Calculated properties

With G0W0 with the Bethe-Salpeter equation (from r²SCAN), we obtain for InGaAl2O6 [C2/c] a computed optical gap E_opt from G_0W_0 plus the Bethe-Salpeter equation of 4.18 eV, a lowest direct excitonic transition energy from G₀W₀ and the Bethe–Salpeter equation of 4.18 eV and a computed exciton binding energy E_b accounted for in the optical band gap of 0.36 eV. Calculations on a vertical BiOCl/BiTeI heterostructure of monolayers with r²SCAN+rVV10 yield a binding energy between the layers of 10.4 meV Å⁻², a vertical distance between the layers of 3.50 Å and a dipole-induced potential step at the interface of -0.00590 eV. With a dielectric-dependent hybrid with spin–orbit coupling, we obtain for β-In0.25Ga1.75O3/β-AlIn0.5Ga0.5O3 on β-Al0.5In0.5GaO3(−201) a band offset CBM(second layer) − CBM(first layer) of 0.395 eV, a computed bandgap of the first layer of 4.68 eV and a computed bandgap of the second layer of 5.11 eV. With r²SCAN+rVV10, we obtain for Fm-3m TmN(100) on Fd-3m Si(111), fit 2 a shortest interatomic distance across the interface of 1.81 Å. Calculations on ZrRhGa [P-62m] with r²SCAN yield a volume of 17 Å³/atom. Calculations on a film of Li on Si(110) with r²SCAN with HSE06 band edges yield an electron Schottky barrier of 0.294 eV and a hole Schottky barrier of 0.825 eV. With a dielectric-dependent hybrid with spin–orbit coupling, we obtain for the junction between PbSnO3 and SrxCa1−xSnO3 (x = 0.5), coherently strained to (001)-oriented Sr0.5Ca0.5Zr0.25Sn0.75O3 a band offset VBM(first layer) − VBM(second layer) of 1.29 eV, a computed bandgap of the first layer of 3.07 eV and a computed bandgap of the second layer of 4.57 eV. Calculations on a film of rhombohedral LiTaO3(11-20) on rhombohedral IrF3(11-20) with r²SCAN+rVV10 yield a work of separation of 3.37 J/m^2, a shortest interatomic distance across the interface of 1.87 Å and an interfacial dipole shift of -2.02 eV. Calculations on Bi2Te3 on HfSSe with r²SCAN+rVV10 with HSE06 band edges (remark: this method failed a lab check: barrier for holes) yield a band offset VBM(bottom layer) − VBM(top layer) of -0.512 eV. Calculations on tetragonal GeO2(100) on a trigonal BaMg2P2(10-11) substrate with r²SCAN+rVV10 with HSE06 band edges yield a band offset VBM(film) − VBM(substrate) of -3.53 eV and a band offset CBM(film) − CBM(substrate) of -1.54 eV. With r²SCAN+rVV10, we obtain for a film of cubic HoAuSn(110) on tetragonal SnO2(100) a work of separation of 2.12 J/m^2, a shortest interatomic distance across the interface of 2.09 Å and an interfacial dipole shift of -1.71 eV. Calculations on Cmcm Hf3AlN(021) on P3221 SiO2(10-10), fit 2 with r²SCAN+rVV10 with HSE06 band edges (remark: this method failed a lab check: a barrier's change between two metals on one substrate) yield an electron Schottky barrier of 2.45 eV and a hole Schottky barrier of 5.41 eV. Calculations on a film of orthorhombic NiB(010) on rhombohedral B6P(10-11) with r²SCAN+rVV10 yield a shortest interatomic distance across the interface of 2.08 Å and an interfacial dipole shift of -0.635 eV. With r²SCAN+rVV10 with HSE06 band edges, we obtain for monolayer ZrNCl on NbC(100) (remark: this method failed a lab check: a barrier's change between two contacts, against spectra) an electron Schottky barrier of 0.0583 eV and a hole Schottky barrier of 2.82 eV. Calculations on a film of orthorhombic BaSiN2(010) on orthorhombic CaTiO3(001) with r²SCAN+rVV10 yield a work of separation of 0.570 J/m^2, a shortest interatomic distance across the interface of 2.76 Å and an interfacial dipole shift of -2.00 eV. With r²SCAN+rVV10 with HSE06 band edges, we obtain for a film of tetragonal Ti5Te4(100) on cubic ScNiSb(110) (remark: this method failed a lab check: a barrier's change between two metals on one substrate) an electron Schottky barrier of 0.258 eV and a hole Schottky barrier of 0.102 eV. Calculations on a film of cubic Nb(100) on rhombohedral Ga2O3(01-12) with r²SCAN+rVV10 yield a shortest interatomic distance across the interface of 2.12 Å and an interfacial dipole shift of -0.532 eV. Calculations on phosphorene on SnSe with r²SCAN+rVV10 with HSE06 band edges yield a band offset CBM(top layer) − CBM(bottom layer) of -0.574 eV. Calculations on Ag(111) on Sr-ended SrHfO3(010) (orthorhombic perovskite structure) with r²SCAN+rVV10 with HSE06 band edges yield an electron Schottky barrier of 3.13 eV. Calculations on Fdd2 TiP2S6(100) on Pna21 ZnGeN2(010) with r²SCAN+rVV10 yield a work of separation of 0.650 J/m^2, a shortest interatomic distance across the interface of 1.64 Å and an interfacial dipole shift of -0.250 eV. With r²SCAN+rVV10 with HSE06 band edges, we obtain for a vertical WTeSe/MoTeS heterostructure of monolayers a band offset CBM(top layer) − CBM(bottom layer) of 0.773 eV. Calculations on Fm-3m LaSe(100) on I-42d MgGeAs2(110), fit 2 with r²SCAN+rVV10 yield a shortest interatomic distance across the interface of 2.93 Å and an interfacial dipole shift of -1.92 eV. With r²SCAN+rVV10 with HSE06 band edges, we obtain for cubic Lu2Ti2O7(110) on a cubic BeTe(110) substrate a band offset VBM(film) − VBM(substrate) of -3.58 eV and a band offset CBM(film) − CBM(substrate) of -1.69 eV. With r²SCAN+rVV10 with HSE06 band edges, we obtain for SnO on MgAl2S4 (remark: this method failed a lab check: barrier for holes) a band offset VBM(bottom layer) − VBM(top layer) of 0.123 eV.